Simulation summary

When Fe (Im-3m) is measured, the shear modulus is 81.6 GPa (293 K). When Fe (bcc, Im-3m) is measured, the Young's modulus is 211 GPa. With DFT-PBE, we obtain for Fe [Fm$\bar{3}$m] (remark: doubtful) a DOS within ~0.4 eV of E$_F$ of 1.754 states/eV per atom, a G$_{VRH}$ of 171.2 GPa, a Hill-averaged Young's modulus of 427.9 GPa, an elastic constant C$_{11}$ of 422.3 GPa, an elastic constant C$_{12}$ of 216.0 GPa and an elastic constant C$_{44}$ of 240.5 GPa.
With DFT-PBEsol, we obtain for MgB2 [Cmmm] a DOS within ~0.4 eV of E$_F$ of 0.226 states/eV per atom.
With DFT (r2SCAN), we obtain for neutral antisite hafnium on the niobium sublattice (Hf$_{Nb}$) (site 1 of 2) in Hf$_2$ZrNb$_2$S$_{10}$ [P1] (supercell of 30 atoms) a DOS within ~0.4 eV of E$_F$ of 0.233 states/eV per atom.
With rVV10, we obtain for TaW$_2$MoS$_8$ [Pmm2] a DOS within ~0.4 eV of E$_F$ of 0.218 states/eV per atom.
With DFT (LDA), we obtain for substitutional bismuth on the silicon site (Bi$_{Si}$) in La$_3$Si$_2$ [P4/mbm] (site fraction 1/12) a DOS within ~0.4 eV of E$_F$ of 0.941 states/eV per atom.
Calculations on substitutional indium on the tin site (In$_{Sn}$) in alpha-SnO [P4/nmm] (25% In doping) with DFT-PBEsol yield a DOS within ~0.4 eV of E$_F$ of 0.162 states/eV per atom.
With DFT-PBE, we obtain for neutral antisite tin on the zirconium sublattice (Sn$_{Zr}$) (site 2 of 2) in Ca$_3$Zr$_3$Sn$_2$C$_2$ [P$\bar{4}$m2] (supercell of 30 atoms) a DOS within ~0.4 eV of E$_F$ of 0.426 states/eV per atom.
With DFT (r2SCAN), we obtain for substitutional germanium on the aluminum site (Ge$_{Al}$) (next to 3 N) in ordered In$_{1.5}$Al$_{1.5}$N$_2$P [P3m1] (11.1% Ge doping) a DOS within ~0.4 eV of E$_F$ of 0.082 states/eV per atom.
With MS2, we obtain for ordered Zr$_{0.5}$Ti$_{0.5}$C [R$\bar{3}$m] a DOS within ~0.4 eV of E$_F$ of 0.151 states/eV per atom.
Calculations on TaWTi6C8 [P2/m] with rev-vdW-DF2 yield a DOS within ~0.4 eV of E$_F$ of 0.268 states/eV per atom and a WTi$_3$C$_4$–TaTi$_3$C$_4$ mixing energy (R$\bar{3}$m endmembers as reference) of 0.549 meV/atom.
Calculations on a neutral niobium vacancy (V$_{Nb}$) in ZrNbC$_2$ [R$\bar{3}$m] (supercell of 28 atoms) with RPBE yield a DOS within ~0.4 eV of E$_F$ of 0.274 states/eV per atom.
With PW91, we obtain for MnFePdNi$_5$ [Amm2] a DOS within ~0.4 eV of E$_F$ of 0.803 states/eV per atom, a spin polarization around the Fermi energy of -30.04 % and a largest on-site spin moment of 3.356 μB.